First-principles data

* ferroelectric orthorhombic hafnium(IV) oxide, (C_O + V_O) complex, charge +1, spin 1/2, on the O site with 4 Hf at a mean 2.18 Å and the O site with 4 Hf at a mean 2.18 Å, about C1 symmetry, nucleus: Hf with 6 O at 2.06 to 2.25 Å and 1 C at 2.32 Å, 2.32 Å from the atom with the most spin: r2SCAN on HSE06 geometries (remark: this charge is never the stable one; the electron may be partly the host's own) Voronoi spin population of the atom 0.042 electrons